First-principles data

Crystal & Symmetry & Case & Functional & Remark & Result \\
\hline
Hf2Si & I4/mcm & Hf-Si divacancy & PBEsol & the same calculation in r2SCAN missed its lab check on diffusion in compounds & migration barrier along c 0.83 eV; defect formation energy plus migration barrier along the c axis, stoichiometric crystal at 300 °C 6.87 eV \\
non-crystalline In–Ga–Zn oxide with [In]:[Ga]:[Zn] = 2:1:3 & - & O atom (neighbours Zn at 2.02 Å (which has 4 O), In at 2.21 Å (5 O), In at 2.21 Å (4 O), In at 2.23 Å (6 O); 3.27 Å from the defect) at an O vacancy (charge +1; the missing O was bonded to 2 In and 2 Zn; nearest metals Zn at 2.0 Å, In at 2.0 Å, In at 2.4 Å, Zn at 2.8 Å and In at 3.4 Å) & LAK on r2SCAN geometries & a learned potential made the glass; it may ionize in a larger cell; this form is never the stable one in HSE06 & integrated s spin density within the atom's PAW sphere 0.011 electrons; α minus β p-electron population in the atom's PAW sphere 0.060 electrons \\
InGaZnO4 (amorphous, quench rate = 270 K/ps) & - & In atom (neighbours O at 2.07, 2.10, 2.16 and 2.17 Å; H at 1.78 Å; nearest metal Zn at 3.14 Å; 1.78 Å from the defect) at an O vacancy holding one H (charge +1; as H on metal; the missing O was bonded to 2 In, 1 Ga and 1 Zn; nearest metals In at 2.0 Å, Zn at 2.2 Å, In at 2.8 Å, Ga at 3.3 Å and Ga at 3.5 Å) & LAK ΔSCF on r2SCAN geometries & not checked against measurements; a learned potential made the glass; includes a lasting rearrangement of the glass; without the cell's charged background, about 0.2 eV higher per unit of positive charge & XPS chemical shift ΔEb of the In 3d level relative to its mean in the defect-free film -0.01 eV \\
gas-phase dissociative ionization e⁻ + Ti(NMe2)(OH)2 → Ti(OH)2 + NMe2⁺ + 2 e⁻ & - & - & r2SCAN-D4//ωB97X-D3(BJ) & not checked against measurements; a ground state's spin is unsure; the ion is taken intact, though it has a lower isomer & minimum energy thermochemically required for the reaction at 0 K 12.11 eV \\